Calculated properties

LAK on r²SCAN geometries gives an O atom (bonded to 3 Ga; 3.65 Å from the defect) at an O vacancy (charge 0; the missing O was bonded to 1 In and 2 Ga; nearest metals Ga at 1.6 Å, Ga at 2.1 Å, In at 2.2 Å, Ga at 3.0 Å and Ga at 3.3 Å) in amorphous ternary oxide containing indium and gallium in a mole ratio of 1 to 5 (remark: such values missed their lab check; a learned potential made the glass) a C_Q (e²qQ/h) of ¹⁷O of 4.34 MHz. r²SCAN gives an O atom (bonded to 2 Ga and 1 Zn; 3.62 Å from the defect) at interstitial H (charge -1; as a hydroxyl; nearest metals Ga at 2.3 Å, Ga at 2.6 Å, Zn at 2.6 Å, Ga at 2.7 Å and In at 2.9 Å) in amorphous 3:2:1 indium-gallium-zinc oxide (remark: such values missed their lab check; a learned potential made the glass; it may ionize in a larger cell; metals trap two of the electrons, and in HSE06 such forms are almost never as stable as charge +1) a C_Q (e²qQ/h) of ¹⁷O of 5.25 MHz and an EFG tensor asymmetry of 0.61. HSE06 on r²SCAN geometries gives an O atom (bonded to 1 In and 2 Ga; 2.75 Å from the defect) at interstitial H (charge -1; as a hydroxyl; nearest metals Ga at 2.4 Å, In at 2.6 Å, Ga at 2.7 Å, Ga at 2.8 Å and Ga at 3.1 Å) in amorphous ternary oxide containing indium and gallium in a mole ratio of 1 to 2 (remark: such values missed their lab check; a learned potential made the glass; metals trap two of the electrons, and in HSE06 such forms are almost never as stable as charge +1; includes a lasting rearrangement of the glass) a C_Q (e²qQ/h) of ¹⁷O of 5.36 MHz. r²SCAN gives an O atom (bonded to 1 In and 3 Zn; 2.52 Å from the defect) at an O vacancy holding one H (charge -1; as H on metal; the missing O was bonded to 2 In and 2 Zn; nearest metals Zn at 2.1 Å, In at 2.2 Å, In at 2.3 Å, Zn at 2.8 Å and Zn at 3.0 Å) in amorphous ternary oxide containing indium and zinc in a mole ratio of 1 to 3 (remark: such values missed their lab check; a learned potential made the glass; it may ionize in a larger cell; metals trap two of the electrons, and in HSE06 such forms are almost never as stable as charge +1) a C_Q (e²qQ/h) of ¹⁷O of 2.22 MHz and an EFG tensor asymmetry of 0.42. r²SCAN predicts that an O atom (bonded to 2 Ga and 1 Zn; 3.75 Å from the defect) at an O vacancy (charge +2; the missing O was bonded to 1 Ga and 3 Zn; nearest metals Ga at 2.0 Å, Zn at 2.1 Å, Zn at 2.6 Å, Zn at 2.7 Å and Ga at 3.2 Å) in amorphous Ga-Zn oxide (Ga:Zn = 1:5) (remark: such values missed their lab check; a learned potential made the glass) has a C_Q (e²qQ/h) of ¹⁷O of 5.21 MHz and an EFG tensor asymmetry of 0.48. LAK on r²SCAN geometries predicts that an O atom (bonded to 3 In and 1 Zn; 3.35 Å from the defect) at an O vacancy (charge +2; the missing O was bonded to 2 In and 2 Zn; nearest metals In at 2.1 Å, Zn at 2.4 Å, In at 2.5 Å, Zn at 2.7 Å and Zn at 2.9 Å) in amorphous 5:1:3 indium-gallium-zinc oxide (remark: such values missed their lab check; a learned potential made the glass; includes a lasting rearrangement of the glass) has a C_Q (e²qQ/h) of ¹⁷O of -1.68 MHz. HSE06 on r²SCAN geometries predicts that an O atom (bonded to 2 Ga and 1 Zn; 2.73 Å from the defect) at an O vacancy holding one H (charge -1; as H on metal; the missing O was bonded to 2 In, 1 Ga and 1 Zn; nearest metals Zn at 1.9 Å, In at 2.3 Å, In at 2.3 Å, Ga at 2.5 Å and In at 3.4 Å) in amorphous 1:2:1 indium-gallium-zinc oxide (remark: such values missed their lab check; a learned potential made the glass; it may ionize in a larger cell; metals trap two of the electrons, and in HSE06 such forms are almost never as stable as charge +1) has a C_Q (e²qQ/h) of ¹⁷O of 4.38 MHz. HSE06 on r²SCAN geometries predicts that an O atom (bonded to 4 Ga at 1.91 to 2.25 Å) in amorphous form of Ga2O3 (pristine, quenched model 5) (remark: such values missed their lab check; a learned potential made the glass; the sign means little, as η is near 1) has a C_Q (e²qQ/h) of ¹⁷O of 2.33 MHz. r²SCAN gives an O atom (bonded to 3 In and 1 Zn; 3.19 Å from the defect) at an O vacancy holding one H (charge +1; as H on metal; the missing O was bonded to 3 In; nearest metals In at 2.1 Å, In at 2.3 Å, In at 2.4 Å, Zn at 3.1 Å and In at 3.8 Å) in amorphous ternary oxide containing indium and zinc in a mole ratio of 5 to 1 (remark: such values missed their lab check; a learned potential made the glass; the sign means little, as η is near 1) a C_Q (e²qQ/h) of ¹⁷O of -1.14 MHz and an EFG tensor asymmetry of 0.90. HSE06 on r²SCAN geometries predicts that an O atom (bonded to 2 Ga and 1 Zn; 3.35 Å from the defect) at interstitial H (charge +1; as a hydroxyl; nearest metals Ga at 2.4 Å, Zn at 2.5 Å, Ga at 2.6 Å, Zn at 3.1 Å and Zn at 3.1 Å) in amorphous Ga-Zn oxide (Ga:Zn = 1:1) (remark: such values missed their lab check; a learned potential made the glass; includes a lasting rearrangement of the glass) has a C_Q (e²qQ/h) of ¹⁷O of 4.99 MHz. LAK on r²SCAN geometries predicts that an O atom (bonded to 3 In; to 4 In without the defect; 3.74 Å from the defect) at interstitial H (charge +1; as a hydroxyl; nearest metals Ga at 2.4 Å, Zn at 2.5 Å, Ga at 2.7 Å, Zn at 2.8 Å and In at 2.9 Å) in amorphous In-Ga-Zn oxide (In:Ga:Zn = 1:1:2) (remark: such values missed their lab check; a learned potential made the glass) has a C_Q (e²qQ/h) of ¹⁷O of -3.43 MHz. r²SCAN gives an O atom (bonded to 2 In and 2 Zn; 3.05 Å from the defect) at an O vacancy (charge 0; the missing O was bonded to 2 In and 2 Zn; nearest metals Zn at 1.7 Å, In at 1.9 Å, In at 2.3 Å, Zn at 2.3 Å and Zn at 2.9 Å) in amorphous ternary oxide containing indium and zinc in a mole ratio of 1 to 5 (remark: such values missed their lab check; a learned potential made the glass; it may ionize in a larger cell) a C_Q (e²qQ/h) of ¹⁷O of 3.21 MHz and an EFG tensor asymmetry of 0.65.